Ba$_2$BiSbS$_6$ in Fm-3m by DFT (LDA) → density of states within about 0.2 eV of the Fermi energy 0.330 states/eV per atom
MnFe2Ni3 in P4/mmm by DFT-PBEsol → density of states within about 0.2 eV of the Fermi energy 1.047 states/eV per atom, spin polarisation in the vicinity of the Fermi level 7.75 %, maximum local spin moment 2.338 Bohr magnetons
Sn$_2$Pb$_3$Si$_3$ in P3m1 by LAK (remark: doubtful) → density of states within about 0.2 eV of the Fermi energy 0.249 states/eV per atom
CdSn$_2$ZnO$_4$ in Pmm2, 6 GPa by r2SCAN+D3(BJ) → density of states within about 0.2 eV of the Fermi energy 0.103 states/eV per atom
NbReS$_2$Se$_2$ in P-6m2, biaxially strained by -3% in the (0001) plane by r2SCAN+rVV10 → density of states within about 0.2 eV of the Fermi energy 0.766 states/eV per atom
InAl in Cmmm by DFT-PBE → density of states within about 0.2 eV of the Fermi energy 0.407 states/eV per atom, ⟨v$_F$⟩ 14.55 10⁵ m/s
TaNbO2Se2, sheet by WC → density of states within about 0.2 eV of the Fermi energy 0.483 states/eV per atom
ZrMoC$_2$ in P4/mmm, biaxially strained by +0.75% in the (001) plane by DFT (LDA) → density of states within about 0.2 eV of the Fermi energy 0.440 states/eV per atom, ⟨v$_F$⟩ 6.123 10⁵ m/s